Calculated properties

rutile GeO₂ [P4₂/mnm, tetragonal], nickel at the germanium position, charge -2, spin 1, about D2h symmetry, nucleus: O with 2 Ge at 1.80 Å and 1 Ni at 2.00 Å, 2.0 Å from the atom with the most spin, mean of 2 alike by HSE -> spin-up minus spin-down p occupation in the atom's PAW sphere 0.023 electrons
gaseous Si(N(CH3)2)3(OCH3) by ωB97X-D3(BJ) -> dipole moment μ 1.09 D
TiSi₂(001) (Strukturbericht C54, clean surface), O atom (bonded to C, and to Si and Ti of the surface) of intact adsorbed HCHO, 0.64 nm⁻² coverage by RPBE ΔSCF on r2SCAN+rVV10 geometries (remark: not checked against measurements; the thin slab distorts; the surface is metastable, as it has a lower form) -> ΔBE(O 1s) vs. O bonded to C in HCHO(g) (adsorbate-free surface work function Φ added) -3.89 eV
SiCl₃N(CH₃)₂/Ti₅Si₃(0001) with mixed Si/Ti termination by optB88-vdW//rev-vdW-DF2 (remark: the same calculation in rev-vdW-DF2 missed its lab check; the program warned about an electronic state; some starts fell apart, so it may be short-lived) -> ΔE_ads (negative for stable adsorption) -1.16 eV, formation energy with gas-phase CH₄, NH₃, SiH₄, HCl and H₂ molecules as reference -2.37 eV
VC [Fm-3m], cleavage on the (110) plane, cut between atomic planes 1.47 Å apart, with V and C outermost on both sides by r²SCAN (remark: r2SCAN probably overstates the clean faces' magnetism) -> maximum local magnetic moment at large rigid separation 1.04 μB
N,Cl-codoped monoclinic ZrO₂ (P21/c) with N on 1.56% and Cl on 1.56% of anion sites, Zr₃₂O₆₂NCl supercell, zero stress by r2SCAN+rVV10 -> monoclinic angle 99.0 °, volume per cation 35.22 Å^3
β-Si₃N₄(0001) with NH₂ and NH coverages of 6.0 and 6.0 nm⁻², band of the rock of CH3 bonded to N (mixed with the rock of CH3 bonded to C; the higher in wavenumber of 2 such; 2 modes per cell) at the reacting site before the step N-Hf(NH2)(NEtMe)2* + NH3 → N-Hf(NH2)2(NEtMe)* + HNEtMe (earlier: Hf(NEtMe)4 binds at N-H and loses NEtMe as HNEtMe, then NH3 replaces the grafted group's NEtMe with NH2, releasing HNEtMe), in-plane cell area of 1.5 nm² by GGA-PBEsol (remark: such values missed their lab check in r2SCAN+rVV10) -> intensity-weighted centroid of the harmonic frequencies 1199 cm-1
ruthenium at the Σ17 (410)[001] symmetric tilt grain boundary in fcc copper, solute in place of Cu, solute density per area 1.26 nm⁻² by r2SCAN + Landauer transport (remark: this method missed its lab check on pure metals' clean boundaries; what a magnetic solute adds depends strongly on the functional; the functionals differ on the solute's moment; may not be converged) -> impurity-induced excess boundary resistance (resistance × area) 0.121 fΩ m², resistance-area product 0.250 fΩ m², average probability of electron reflection 22.1 %, ballistic Landauer conductance per unit area 0.8836 ×10¹⁵ S/m²
decomposition of adsorbed cyclic CH₂CH₂CH₂CH₂CH₂ into adsorbed cyclic CH₂CH₂CH₂CH₂CH plus adsorbed H on θ-CuAl₂(101) with Al/Cu termination by r2SCAN+rVV10//rev-vdW-DF2 (remark: not checked against measurements) -> reaction energy at infinite separation of the adsorbed species -0.04 eV
Si [Fd-3m], cleavage through a sheet of interstitial Fe in the (111) plane, 1.95 Fe per nm² or 1 per 4 primitive cells of the plane, neutral cell, cut between atomic planes 2.36 Å apart by r²SCAN (remark: on a k-mesh that may miss the band edges) -> computed band-gap energy at an unrelaxed cleavage opening of 0.25 Å 0.22 eV, computed band-gap energy at an unrelaxed cleavage opening of 0.45 Å 0.21 eV, computed band-gap energy at an unrelaxed cleavage opening of 0.53 Å 0.21 eV, computed band-gap energy at an unrelaxed cleavage opening of 0.65 Å 0.22 eV, computed band-gap energy at an unrelaxed cleavage opening of 0.9 Å 0.22 eV, computed band-gap energy at an unrelaxed cleavage opening of 1.4 Å 0.26 eV
an α-In2Se3-type monolayer of Al2Se3 in its polar form, the polar form is taken with its fourfold metal below and sixfold above, in an applied vertical field D/ε0, positive upward, atoms held fixed, steps are vacuum above minus below, without the applied field's own drop by HSE06 on r2SCAN+rVV10 geometries (remark: not checked against measurements) -> potential step ΔV under a vertical field of -2 V/nm -3513.3 mV, potential step ΔV under a vertical field of 0 V/nm -1954.8 mV, potential step ΔV under a vertical field of 2 V/nm -393.5 mV
dissociation of adsorbed RuH₂(PF₃)₄ into RuH(PF₃)₄* and H* on Al-terminated RuAl(100) bearing 2.5 CH₃ per nm², in-plane cell area 1.61 nm² by harmonic transition-state theory on r2SCAN+rVV10//rev-vdW-DF2 (remark: the same calculation in rev-vdW-DF2 missed its lab check on clean surfaces' barriers; an adsorbed state may be short-lived; only an estimate, as no saddle converged; may be too fast, as any rise to the separated fragments isn't counted) -> 200 °C forward rate constant, log10(k/s⁻¹) 9.4, 300 °C forward rate constant, log10(k/s⁻¹) 9.9, 400 °C forward rate constant, log10(k/s⁻¹) 10.3
A-La₂O₃, tantalum interstitial, optimal growth conditions for doping, Ta at 0 eV on a chemical-potential scale where the pure element is 0 by r2SCAN with HSE06 band edges (remark: a lower state may be missing; not checked against measurements) -> E_form at the VBM (q = 0) 5.56 eV, E_form at the VBM (q = -1) 10.15 eV
near-interface oxygen interstitial in SiO₂/4H-SiC(11̄00), 0.0 Å into the 4H-SiC from interface 2, bonded to 2 Si at charge +1, bonded to 2 Si at charge -2 by TASK (remark: one site in one model; a metastable level in HSE06; its rebonding leaves an atom further out short of a bond; the defect moves or rebonds away from this site; its depth differs with its charge; the same calculation in HSE06 missed its lab check) -> thermodynamic charge-state transition energy (0/-1) measured from the valence band top of 4H-SiC 2.95 eV, thermodynamic charge-state transition energy (-1/-2) measured from the valence band top of 4H-SiC 1.55 eV
second intermediate in the aqueous cleavage of the Si-O bond of Si(NH2)(OH)2-OSiH3 (a cluster model of silicon oxynitride) by HF2⁻ with NH4⁺, 3 further explicit waters, etchant at 1 mol/L, its parts already together, associative path; at this point: adduct by ωB97M-V/SMD//B3LYP-D4 -> Si(central)–O(leaving) Wiberg index 0.54, partial charge on the central Si from IAO population analysis 1.87 e, partial charge on the leaving oxygen from intrinsic atomic orbital analysis -0.99 e
HfZrO4 [Pc], La on Zr's site next to a vacancy of O, polar orthorhombic phase, Hf and Zr in alternate (001) planes, charge -3, on the O site with 2 Zr at 2.04 to 2.16 Å and 1 Hf at 2.13 Å, atom: O with 2 Hf at 2.09 to 2.21 Å, 1 Zr at 2.16 Å and 1 La at 2.53 Å, 2.5 Å from the defect by r2SCAN ΔSCF (remark: such values missed their lab check) -> O 1s XPS chemical shift vs. the equivalent site in the defect-free crystal -0.75 eV, O 1s XPS chemical shift vs. the mean of all oxygen sites in the defect-free crystal -0.53 eV, initial-state contribution to the O 1s core-level shift relative to the same site in the perfect crystal -0.72 eV, final-state contribution to the O 1s core-level shift relative to the same site in the perfect crystal -0.03 eV